First-principles data

At the DFT (r2SCAN) level, Sc2Pd3Ag3 [Pmmm, no. 47] shows a volume of 16.8 A^3/atom.